With GGA-PBE, we obtain for cubic La4AsN3 in Pm-3m (remark: doubtful: the cell and its end members may not have kept one structure) an enthalpy of mixing ΔH_mix from the Fm-3m end members LaN and LaAs of 324.1 meV/atom.